First-principles data

Compound & Symmetry & System & Method & Remark & Result \\
\hline
clean C54-TiSi2(001) slab & - & surface Ti atom (bonded to 7 Si, and to Br of the adsorbate; level with the adsorbate-free surface's top heavy atom) beside adsorbed atomic Br, coverage 0.64 × 10¹⁴ cm⁻² & PBEsol ΔSCF on r²SCAN+rVV10 geometries & its lab check passed, but had no case like this; the thin slab distorts; the surface is metastable, as it has a lower form; includes a rearrangement of the slab; a bond of the surface opens & core-level Ti 2p3/2 binding-energy shift (relative to the substrate's own line) 0.60 eV \\
In-Ga-Zn oxide (amorphous, 1:4:1 metal atomic ratio) & - & Zn atom (bonded to 4 O; 3.71 Å from the defect) at an O vacancy (charge 0; the missing O was bonded to 1 In, 1 Ga and 1 Zn; nearest metals In at 2.3 Å, Zn at 2.3 Å, Ga at 2.6 Å, Ga at 2.6 Å and Zn at 3.2 Å) & HSE06 on r²SCAN geometries & such values missed their lab check; a learned potential made the glass; it may ionize in a larger cell; includes a lasting rearrangement of the glass; the sign means little, as η is near 1 & quadrupole coupling C_Q of ⁶⁷Zn 23.4 MHz \\
4H-SiC(000-1), with one H on each top C atom, after replacing 1.0 H per nm² by I & - & 0.98 nm² cell & r²SCAN+rVV10 & on the hexagonally stacked one of this polytype's two terraces; this method missed its lab check on level shifts & highest occupied level of the slab's upper half (relative to vacuum) -4.57 eV; lowest unoccupied level of the slab's upper half (relative to vacuum) -1.95 eV \\
Zr adatom on free-standing 1L 1H-MoSe2 with a V_Mo + 3V_Se defect complex of adjacent sites, cut from the upper face & - & as-landed position, atom supplied from below & r²SCAN+rVV10 & - & Bader charge of Zr 1.57 e; Hirshfeld moment of Zr 0.00 μB; net spin moment 0.0 μB; shortest Zr-Se distance 2.61 Å; shortest Zr-Mo distance 2.88 Å \\
dissociation of adsorbed Zr(C2H5)F3 into adsorbed ZrF3 and C2H5 on the Al-terminated (110) surface of D0₂₃ ZrAl3 & - & - & rev-vdW-DF2 & this method puts whole depositions too far uphill & reaction energy (each species adsorbed separately) 0.54 eV \\
In-Ga-Zn oxide (amorphous, 2:3:1 metal atomic ratio) & - & O atom (bonded to 1 In and 2 Ga at 1.84 to 2.23 Å), defect-free, melt-quenched sample 5 & r²SCAN with semicore states & such values missed their lab check; a learned potential made the glass & quadrupole coupling C_Q of ¹⁷O 5.95 MHz \\
intermediate 3 for Si-Ge bond breaking by aqueous F⁻ in the SiGe model cluster SiH2(GeH3)-GeH3 & - & 4 further explicit waters, etchant at 1 mol/L, associative path; at this point: with the bond broken and a new group on the center & ωB97M-V/SMD//B3LYP-D4 & - & intrinsic atomic orbital charge on the central Si 0.94 e; intrinsic atomic orbital charge on the leaving Ge -0.41 e \\
reaction Rh(MeCp)(chd)* → Rh(chd)* + (MeCp)* on Rh(111) precovered with 7.6 O per nm² & - & 1.57 nm² cell, chd: 1,3-cyclohexadiene & r²SCAN+rVV10//rev-vdW-DF2 & the same calculation in rev-vdW-DF2 missed its lab check on clean surfaces' barriers; the layer has a lower arrangement that the search missed; the energy of spin polarization is rev-vdW-DF2's; the search may have missed a lower arrangement of the layer; the clean surface's value is doubtful; the slab's lower magnetic state isn't used; it binds differently on the clean surface & energy of the transition state less that on the clean surface, both relative to the gas 1.04 eV \\
wurtzite-phase Al0.67Sc0.33N (0001) layer between two grounded Ru (0001) contacts & - & 8 cation planes thick, ordered alloy with zigzag chains of the rarer cation, hcp Ru strained to fit the film, abrupt single-domain model, with 2/3 N added for each outermost cation at its top interface, polarized toward the top interface, planes counted from the interface that the polarization points away from & r²SCAN+rVV10 & not checked against measurements & mean cation Bader charge in cation plane 1 2.20 e; mean cation Bader charge in cation plane 2 2.23 e; mean cation Bader charge in cation plane 3 2.23 e; mean cation Bader charge in cation plane 4 2.23 e; mean cation Bader charge in cation plane 5 2.23 e; mean cation Bader charge in cation plane 6 2.22 e \\
a-In-Zn-O (cation ratio In:Zn = 1:5) & - & O atom (bonded to 1 In and 3 Zn; 3.21 Å from the defect) at interstitial H (charge -1; as a hydroxyl; nearest metals Zn at 2.5 Å, Zn at 2.5 Å, Zn at 2.5 Å, Zn at 2.6 Å and Zn at 3.1 Å) & LAK on r²SCAN geometries & such values missed their lab check; a learned potential made the glass; it may ionize in a larger cell; metals trap two of the electrons, and in HSE06 such forms are almost never as stable as charge +1 & quadrupole coupling C_Q of ¹⁷O 2.31 MHz \\
manganese on Al sites in the RuAl(110) / Ta-terminated WC-type TaN(0001) coincidence interface & - & most open Al site, solute density 1/1.51 nm⁻², coincidence cell 6:10, twist 24.7°, ε(TaN) = 1.6%, -0.5% & DFT (r2SCAN) & not checked against measurements; an idealized interface, with no sites tried inside the TaN & segregation energy from a substitutional site in bulk RuAl (negative if bound) 0.14 eV \\
a free-standing (001) film of 6 cation layers cut from polar orthorhombic (Pca21) Hf0.5Zr0.5O2 & - & polar axis c, Hf and Zr in alternate planes, 1×2 cell, with 1 × (F⁻ added on the positive face and O replaced by F on the negative face) per 53 Å² cell & r²SCAN+rVV10 & not checked against measurements; includes the effect of the field from its faces' net charge; rough, as the bare film leaves this phase & energy change from the bare film (per pair of charges put on the faces, taking up HF and giving off H2O, negative if favorable) -0.676 eV \\
Sc/P-codoped HfO2 in the antipolar Pbca phase, 9.38 cation% Sc and 9.38 cation% P & - & stress-free, Hf26Sc3P3O64 SQS supercell, one configuration & r²SCAN+rVV10 & not checked against measurements & shortest edge of the pseudocubic cell 5.020 Å; middle edge of the pseudocubic cell 5.069 Å; longest edge of the pseudocubic cell 5.214 Å \\
oxygen vacancy with an added fluorine atom near the interface of orthorhombic Hf0.5Zr0.5O2(100) deposited on amorphous SiO2 & - & within orthorhombic-phase Hf0.5Zr0.5O2 at a distance of 0.3 Å from interface 2 & HISS & one site in one model; shallow levels aren't counted; the defect moves or rebonds away from this site; includes a wider rearrangement of the stack & stable charge across the gap of orthorhombic Hf0.5Zr0.5O2 1 e \\
reaction of adsorbed H2O with adsorbed I to form adsorbed HI and adsorbed OH on the Al-terminated (100) facet of NiAl & - & - & optB88-vdW//rev-vdW-DF2 & the same calculation in rev-vdW-DF2 missed its lab check; a lower minimum lies just before the saddle; no saddle was found on the path & energy of the proposed path's top above the separately adsorbed reactants 0.81 eV \\
Ru(acac)2(CO)2 adsorbed on Ru(10-15) precovered with 10.6 B per nm² & - & 1.69 nm² cell, acac: acetylacetonate & optB88-vdW//rev-vdW-DF2 & the same calculation in rev-vdW-DF2 missed its lab check on clean surfaces; the surface itself rearranges; the search may have missed a lower arrangement of the layer & adsorption energy (negative if bound) -2.86 eV \\
C40 MoSi2 & - & I_Si & DD-RSH-CAM & an unsure finite-size correction; a charge may not be stable; this method missed its lab check on levels & zero phonon line (electron capture at charge +3) 0.19 eV; relaxation energy (electron capture at charge +3) 0.08 eV \\
bixbyite O3Sc2 & - & H_i, charge -1, C3 symmetry, local vibrational mode: the highest of 2, 2-fold degenerate & RPBE at r²SCAN's lattice & - & harmonic wavenumber (80-site cell, one k-point) 1245 cm-1 \\
MFM capacitor at V = 0 (film: Pca21 Hf0.5Zr0.5O2 (001), both electrodes: TaN (111) with Ta termination) & - & 8 cation planes thick, ordered alloy, rock-salt TaN strained to the film, abrupt single-domain model, polarization relative to cubic fluorite, 1/2 O removed per outermost cation at the top interface, polarized away from the top interface & r²SCAN+rVV10 & not checked against measurements; an electrode reconstructed & out-of-plane zero-field polarization of the structure in the film's middle (counted from cubic fluorite) 59.0 μC/cm²; electric displacement field in the film's middle 60.4 μC/cm²; out-of-plane strain in the film's middle (relative to the bulk at the same in-plane lattice) -0.3 % \\
wurtzite GaN & P63mc & Ag on Ga's site, charge 0, spin 1, about Cs symmetry, nucleus: Ga with 4 N at 1.92 to 1.95 Å, 3.85 Å from the atom with the most spin, mean of 2 alike & DD-PBE0 on HSE06 geometries & the isotropic part lacks core polarization & isotropic ⁶⁹Ga hyperfine coupling a -9.12 MHz; axial ⁶⁹Ga hyperfine coupling b (A∥ = a + 2b) 1.18 MHz \\
In-Ga-Zn oxide (amorphous, 3:1:1 metal atomic ratio) & - & In atom (neighbours O at 2.14, 2.17, 2.25, 2.25 and 2.28 Å; H at 1.84 Å; nearest metal Ga at 3.02 Å; 1.84 Å from the defect) at an O vacancy holding two H (charge +2; as one H on metal and a hydroxyl; the missing O was bonded to 4 In; nearest metals In at 2.1 Å, In at 2.5 Å, In at 2.6 Å, In at 3.1 Å and In at 3.7 Å) & DFT (r2SCAN) & such values missed their lab check, which had only other elements; a learned potential made the glass & quadrupole coupling C_Q of ¹¹⁵In -189 MHz; field-gradient asymmetry η 0.37 \\
In-Ga-Zn oxide (amorphous, 1:1:2 metal atomic ratio) & - & Ga atom (bonded to 4 O; to 5 O without the defect; 2.81 Å from the defect) at interstitial H (charge -1; as a hydroxyl; nearest metals Zn at 2.5 Å, Ga at 2.5 Å, Zn at 2.6 Å, Ga at 2.7 Å and Zn at 2.8 Å) & LAK on r²SCAN geometries & such values missed their lab check; a learned potential made the glass; metals trap two of the electrons, and in HSE06 such forms are almost never as stable as charge +1; includes a lasting rearrangement of the glass & quadrupole coupling C_Q of ⁷¹Ga 20.4 MHz \\
reaction IrCp(CO)2* → Ir(CO)2* + (Cp)* on Ir(111) precovered with 1.2 (Cp) per nm² & - & slab cell with a surface area of 1.61 nm² & r²SCAN+rVV10//rev-vdW-DF2 & the same calculation in rev-vdW-DF2 missed its lab check on clean surfaces' barriers; an adsorbate's ring lies on the surface, and has nearly left its metal & activation barrier from the adsorbed reactant 0.52 eV \\
polar Pca2₁ Hf0.5Zr0.5O2 with cation-site fractions of 3.12% Sc and 3.12% P & - & stress-free, single Hf15Zr15ScPO64 special quasirandom structure, collective polarization reversal through the nonpolar tetragonal intermediate & r²SCAN+rVV10 & the tetragonal structure is distorted & mean travel of the anions relative to the cations 0.515 Å; effective charge of an anion over its travel -1.95 e \\